Computed values

crystal & functional & remark & thermodynamic threshold (T = 0 K) [eV] \\
\hline
gas-phase ion-pair formation e⁻ + SiH2(iPr) → SiH2⁻ + iPr⁺ + e⁻ & ωB97M-V//ωB97X-D3(BJ) & not checked against measurements & 8.58 \\